Computed values

Task: estimate the r2SCAN meta-GGA result for the (110) surface of BaBi2Nb2O9 (I4/mmm) (ending in half a plane of O over BaBi2Nb2O3, from the bulk band edges).
Answer: E_vac − E_CBM 4.5 eV

Task: estimate the r2SCAN meta-GGA result for W₂AgYO₈ (110) (C2/m, no. 12) (terminated by O over O and YAgO₂, from the bulk band edges).
Answer: E_vac − E_CBM 3.3 eV

Q: What does HSE06 hybrid DFT give for GaAg₂BSe₄ (102) (I-4, no. 82) (terminated by Se over Ag₂GaBSe, from the bulk band edges)?
A: The E_vac − E_CBM is 4.1 eV.

Q: What does r2SCAN+rVV10 give for the (100) surface of NH4NaSO4·2H2O (P212121) (ending in O (out of NaO) over half a plane of H, Na (out of NaO), O, NH3SO, H2O3, 2 H, 2 H, H2O3, NH3SO, O, NaO, 2 H, NaO and O, from the bulk band edges)?
A: The E_vac − E_CBM is 1.2 eV.

Task: estimate the HSE06 hybrid DFT result for Bi₂Cs₃Br₉ (10-11) (P-3m1, no. 164) (terminated by a half layer of Br over CsBr, from the bulk band edges).
Answer: E_vac − E_CBM 3.4 eV

Task: estimate the HSE06 hybrid DFT result for Ag₄SiO₄ (110) (P4₂/n, no. 86) (terminated by Ag over O, from the bulk band edges).
Answer: E_vac − E_CBM 3.4 eV

Task: estimate the r2SCAN meta-GGA result for MoO₃ (110) (Pna2₁, no. 33) (terminated by a half layer of O over a half layer of O and Mo₂O₃, from the bulk band edges).
Answer: E_vac − E_CBM 5.9 eV
As measured, MoO3 (Pnma) has an electron affinity of 6.4 eV.

Q: What does HSE06 hybrid DFT give for Bi₂SeS₂ (101) (Immm, no. 71) (terminated by a half layer of Se over S, from the bulk band edges)?
A: The E_vac − E_CBM is 4.5 eV.